Computed values

compound & space group & system & functional & result & experiment \\
\hline
monoclinic Sr5S4Se & C2/m, No. 12 & - & PBEsol & density 3.938 g/cm³; mean distance to the nearest neighbour 2.984 Å; lattice constant a 14.11 Å; lattice constant b 4.252 Å; lattice constant c 10.42 Å; β of the conventional cell 119.5 ° & - \\
tetragonal ZrTa3Cr8 & P-4m2, No. 115 & - & r2SCAN & density 10.41 g/cm³; mean distance to the nearest neighbour 2.577 Å; lattice constant a 4.910 Å; lattice constant c 6.946 Å; mean distance from the Zr site to its 16 nearest neighbours 2.923 Å & - \\
orthorhombic In2SiSTe2 & Fmm2, No. 42 & - & PBEsol & density 5.579 g/cm³; mean distance to the nearest neighbour 2.670 Å & - \\
NaLuPoTe & R-3m & 2 + 2 superlattice & r2SCAN & density 6.968 g/cm³; mean distance to the nearest neighbour 3.120 Å; lattice constant a 4.401 Å; lattice constant c 45.56 Å; mean distance from Po to its 6 nearest neighbours 3.202 Å; mean distance from Te to its 6 nearest neighbours 3.147 Å & - \\
SbNO & Cc & - & HSE06 & density 4.033 g/cm³; mean distance to the nearest neighbour 1.917 Å; lattice constant a 8.028 Å; lattice constant b 7.858 Å; lattice constant c 5.429 Å; β of the conventional cell 133.1 ° & - \\
orthorhombic Sn4SSeTe2 & Pmm2, No. 25 & - & r2SCAN & density 5.890 g/cm³; mean distance to the nearest neighbour 2.918 Å; lattice constant a 4.306 Å; lattice constant b 6.202 Å; lattice constant c 8.878 Å; mean distance from the Sn site to its 6 nearest neighbours 3.104 Å & - \\
Mo3Ru2Cu & P4/mmm & - & r2SCAN & density 10.72 g/cm³; mean distance to the nearest neighbour 2.700 Å; lattice constant a 2.744 Å; lattice constant c 11.39 Å; mean distance from the Mo site to its 8 nearest neighbours 2.714 Å & - \\
monoclinic Lu4PAsBiSb & P2/m, No. 10 & - & r2SCAN & density 9.380 g/cm³; mean distance to the nearest neighbour 2.871 Å; lattice constant a 7.129 Å; lattice constant b 4.117 Å; lattice constant c 7.255 Å; β of the conventional cell 109.1 ° & - \\
tetragonal InY2AlN4 & I-4, No. 82 & - & HSE06 & density 5.133 g/cm³; mean distance to the nearest neighbour 2.040 Å; lattice constant a 5.004 Å; lattice constant c 9.707 Å; mean distance from the Y site to its 4 nearest neighbours 2.253 Å & - \\
YScPd2Ga2 & P-3m1 & - & r2SCAN & density 7.223 g/cm³; mean distance to the nearest neighbour 2.713 Å; lattice constant a 4.413 Å; lattice constant c 6.627 Å; mean distance from the Pd site to its 3 nearest neighbours 2.548 Å & - \\
Ca2SnSb2 & Immm & - & r2SCAN & density 4.983 g/cm³; mean distance to the nearest neighbour 3.155 Å; lattice constant a 4.400 Å; lattice constant b 7.409 Å; lattice constant c 9.045 Å; mean distance from the Sn site to its 8 nearest neighbours 3.237 Å & - \\
CoSi & C2/m & - & r2SCAN & density 6.064 g/cm³; mean distance to the nearest neighbour 2.256 Å; lattice constant a 6.469 Å; lattice constant b 3.733 Å; lattice constant c 4.498 Å; β of the conventional cell 118.7 ° & CoSi (cubic, P213): density 6.6 g/cm³ \\